compound; symmetry; functional; result
Ba3IrO6; C2/m; r2SCAN; "Δa/a (%) per 1% ΔV/V 0.30; percentage b-axis strain at 1% volumetric strain 0.38; percent change in lattice parameter c per 1% change in volume 0.24"
NiPtSi2 (nickel platinum silicide); P21/m; r2SCAN; "Δa/a (%) per 1% ΔV/V 0.29; percentage b-axis strain at 1% volumetric strain 0.35; percent change in lattice parameter c per 1% change in volume 0.36"
Sc3Se2S; Immm; r2SCAN; "Δa/a (%) per 1% ΔV/V 0.37; percentage b-axis strain at 1% volumetric strain 0.28; percent change in lattice parameter c per 1% change in volume 0.34"
dicopper antimonide (Cu2Sb); P4/nmm; r2SCAN; "Δa/a (%) per 1% ΔV/V 0.40; percent change in lattice parameter c per 1% change in volume 0.20"
intermetallic TiAu2; I4/mmm; r2SCAN; "Δa/a (%) per 1% ΔV/V 0.36; percent change in lattice parameter c per 1% change in volume 0.28"
Ba3NiSb2O9; P63/mmc; r2SCAN+U; "Δa/a (%) per 1% ΔV/V 0.35; percent change in lattice parameter c per 1% change in volume 0.31"
jarosite-type RbFe3(SeO4)2(OH)6; -; r2SCAN+U; "Δa/a (%) per 1% ΔV/V 0.16; percent change in lattice parameter c per 1% change in volume 0.69"
Ba2TbNbO6 (barium terbium niobium oxide); I4/m; r2SCAN; "Δa/a (%) per 1% ΔV/V 0.36; percent change in lattice parameter c per 1% change in volume 0.27"
Pd5InP (palladium indium phosphide); P4/mmm; r2SCAN; "Δa/a (%) per 1% ΔV/V 0.32; percent change in lattice parameter c per 1% change in volume 0.37"
MnGaGe (manganese gallium germanide); P4/nmm; r2SCAN; "Δa/a (%) per 1% ΔV/V 0.40; percent change in lattice parameter c per 1% change in volume 0.20"
EuCu2Ge2 (europium copper germanide); I4/mmm; r2SCAN; "Δa/a (%) per 1% ΔV/V 0.35; percent change in lattice parameter c per 1% change in volume 0.30"
V3GeN; Cmcm; r2SCAN; "Δa/a (%) per 1% ΔV/V 0.28; percentage b-axis strain at 1% volumetric strain 0.55; percent change in lattice parameter c per 1% change in volume 0.17"